With r²SCAN-D4/SMD//B3LYP-D4, we obtain for the aqueous cleavage of the Si-O bond of SiF3-OB(OH)2 (a cluster model of borosilicate glass) by H3PO4 (3 further explicit waters, etchant at 1 mol/L, associative path) (remark: this method missed its lab check) a Gibbs free energy of the first intermediate (adduct) relative to the separated reactants at 25 °C of -6.6 kJ/mol. Calculations on the aqueous oxidation of the Si-H bond of Si(SiH3)(CH3)(OH)-H (a cluster model of silicon with carbon) by peracetic acid (3 additional explicit water molecules, 1 M etchant, stepwise oxidation) with ωB97M-V/SMD//B3LYP-D4 (remark: this method missed its lab check) yield a Gibbs free energy of the first intermediate (adduct) relative to the separated reactants at 25 °C of 84.7 kJ/mol, a G(INT2, adduct) − G(separated reactants) at 25 °C of 40.9 kJ/mol and a Gibbs energy of the third transition state relative to the separated reactants (H-O forms, Si-H breaks, O-O breaks and H transfer, 25 °C) of 108.8 kJ/mol. Calculations on Ge–Sn oxidation by H2O2(aq) in GeSn modeled as the GeF3-SnH3 cluster (3 additional explicit water molecules, 1 M etchant, stepwise oxidation) with PBE0-D3(BJ)/SMD//B3LYP-D4 (remark: this method missed its lab check) yield a Gibbs free energy of the first intermediate (adduct) relative to the separated reactants at 25 °C of 30.9 kJ/mol, a Gibbs energy of the second transition state relative to the separated reactants (Sn-O forms, Ge-Sn breaks and Ge-O breaks, 25 °C) of 79.4 kJ/mol, a free energy of INT2 (bond broken, no replacement group bound) with respect to the isolated reactants at 25 °C of 31.3 kJ/mol, a Gibbs energy of the third transition state relative to the separated reactants (Sn-O forms and Sn-O breaks, 25 °C) of 72.0 kJ/mol and a G(Int3) − G(separated reactants), bond broken, nothing in its place, 25 °C of 44.8 kJ/mol. With PBE0-D3(BJ)/SMD//B3LYP-D4, we obtain for the aqueous cleavage of the Si-N bond of SiCl(OH)2-NHSiH3 (a cluster model of nitride with leftover Cl) by F⁻ (3 further explicit waters, etchant at 1 mol/L, associative path) (remark: this method missed its lab check) a Gibbs free energy of the first intermediate (adduct) relative to the separated reactants at 25 °C of -8.7 kJ/mol, a relative Gibbs energy of TS2 (hydrogen transfer, 25 °C, separated reactants as zero) of 55.7 kJ/mol, a G(INT2, adduct) − G(separated reactants) at 25 °C of 50.6 kJ/mol and a Gibbs free energy of TS3 (Si-N bond cleavage) relative to the separated reactants at 25 °C of 61.4 kJ/mol.